First-principles data

Compound; Space group; Theory; Remark; Result
ordered Mg₀.₂₅Hg₀.₁₂₅Zn₀.₆₂₅S; P3m1; DFT-r2SCAN; -; hole conductivity effective mass (directional harmonic mean) 0.595 m_0
ordered Al₂Se₀.₅S₂.₅; Cm; PBEsol+D3; doubtful; hole conductivity effective mass (directional harmonic mean) 0.540 m_0
MgBe₂Zn₂Te₅; R3m; DFT-PBEsol; -; "hole conductivity effective mass (directional harmonic mean) 0.271 m_0; shear modulus (VRH average) 22.99 GPa; VRH-averaged elastic modulus E 59.76 GPa; elastic constant C11 83.98 GPa; elastic constant C12 31.29 GPa"
RbRhSe₂; R3m; DFT-r2SCAN; -; hole conductivity effective mass (directional harmonic mean) 1.325 m_0
ordered IrAsTe₀.₇₅Se₀.₂₅; R3; vdW-DF2; -; "hole conductivity effective mass (directional harmonic mean) 0.404 m_0; formation energy referenced to the P213 phases of IrAsTe and IrAsSe 13.61 meV/atom"
MgLi₂SiSSe₃; Cm; DFT-PBEsol; doubtful; hole conductivity effective mass (directional harmonic mean) 1.034 m_0
CdGa₄P₄Se; R3m; BEEF-vdW; -; hole conductivity effective mass (directional harmonic mean) 0.230 m_0
Al3PAsSb; C2221; BEEF-vdW; -; hole conductivity effective mass (directional harmonic mean) 0.297 m_0
AgGa₅Te₈; P4̄2m; DFT-PBEsol; doubtful: the gap is so narrow that the bands may be inverted; hole conductivity effective mass (directional harmonic mean) 0.573 m_0
Cd₆SnO₈; Fm3̄m; DFT-r2SCAN; -; hole conductivity effective mass (directional harmonic mean) 0.814 m_0
Sr6As3I2Cl; C2/m; DFT-r2SCAN; -; "hole conductivity effective mass (directional harmonic mean) 0.729 m_0; largest normal-mode wavenumber at the simulation cell's Brillouin-zone center 171.2 cm^-1; formation energy referenced to the R3̄m phases of Sr₂AsCl and Sr₂AsI 14.36 meV/atom"
SnHfSi₂O₈; C2/m; v2-sregTM; -; hole conductivity effective mass (directional harmonic mean) 1.516 m_0
ScCu₂YO₄; P3̄m1; v2-sregTM; doubtful; hole conductivity effective mass (directional harmonic mean) 4.831 m_0
K₆OTe₂; P3̄m1; DFT-r2SCAN; -; hole conductivity effective mass (directional harmonic mean) 1.368 m_0
ordered ZnGa₁.₅Al₀.₅O₄; R3̄m; MGGAC; doubtful; hole conductivity effective mass (directional harmonic mean) 1.813 m_0
BaAl2Se2Te2; Cccm; rev-vdW-DF2; -; hole conductivity effective mass (directional harmonic mean) 0.667 m_0